Simulation summary

## CaZr<sub>2</sub>Ir<sub>2</sub> [No. 139]
DFT (r2SCAN) results
volume: 22 Å³/atom